crystal & space group & method & surface energy per unit area [J m-2] \\
\hline
(010) AlSi$_4$C$_4$N surface & Pmn2$_1$ & r2SCAN & 2.34 \\